Simulation summary

According to DFT-PBEsol, AgLiHgSiSe$_{4}$ in No. 82 (remark: without LO-TO splitting) has an ω$_{max}$(Γ) of 416 cm^-1.

According to DFT-r2SCAN, Mo$_{2}$RuCu in No. 225 (remark: without LO-TO splitting) has an ω$_{max}$(Γ) of 183 cm^-1.

According to DFT-HSE06, LiAgGa$_{2}$Te$_{4}$ in No. 82 (under uniaxial strain of +3.6% in the [110] direction) (remark: without LO-TO splitting) has an ω$_{max}$(Γ) of 300 cm^-1.

At the PBE0+SOC level, Ca4N2HI in R-3m (remark: without LO-TO splitting) shows an ω$_{max}$(Γ) of 799 cm^-1.

At the r2SCAN+D3(BJ)-ATM level, BaSnTeO$_{6}$ in No. 188 (remark: without LO-TO splitting) shows an ω$_{max}$(Γ) of 695 cm^-1.

According to DFT-HSE06, RbBr$_{3}$ (rubidium tribromide) in No. 2 (with the lattice vectors of KBr$_{3}$) (remark: without LO-TO splitting) has an ω$_{max}$(Γ) of 171 cm^-1.

At the DFT-HSE06 level, Rb2TlI3 in Immm (remark: without LO-TO splitting) shows an ω$_{max}$(Γ) of 80 cm^-1.

At the DFT-HSE06 level, W$_{3}$Te$_{4}$ in No. 176 (remark: without LO-TO splitting) shows an ω$_{max}$(Γ) of 211 cm^-1.

According to DFT-PBEsol, MgScIrGe in No. 216 (remark: without LO-TO splitting) has an ω$_{max}$(Γ) of 326 cm^-1.

According to PET-MAD-S 1.6 (machine-learned potential), MoNb$_{2}$Si$_{2}$ in No. 127 (remark: without LO-TO splitting) has an ω$_{max}$(Γ) of 415 cm^-1.

At the DFT-HSE06 level, Ba$_{2}$IrCu in No. 160 (at 2 GPa) (remark: without LO-TO splitting) shows an ω$_{max}$(Γ) of 195 cm^-1.

At the DFT-r2SCAN level, ordered HgSe$_{0.5}$S$_{0.25}$Te$_{0.25}$ in No. 6 (with the lattice vectors of Cd$_{4}$Se$_{2}$STe) (remark: without LO-TO splitting) shows an ω$_{max}$(Γ) of 248 cm^-1.

At the DFT-HSE06 level, WPt$_{2}$Cu in No. 123 (remark: without LO-TO splitting) shows an ω$_{max}$(Γ) of 213 cm^-1.

According to DFT-PBEsol, PtAuCuZn in No. 47 (remark: without LO-TO splitting) has an ω$_{max}$(Γ) of 208 cm^-1.

According to MACE-MPA-0 (machine-learned potential), VMo$_{2}$W$_{3}$ in No. 123 (with the lattice vectors of VNb$_{2}$W$_{3}$) (remark: without LO-TO splitting) has an ω$_{max}$(Γ) of 257 cm^-1.

At the DFT-r2SCAN level, Ba3Ca3Bi2SbH3 in R32 (at 8 GPa) (remark: without LO-TO splitting) shows an ω$_{max}$(Γ) of 1157 cm^-1.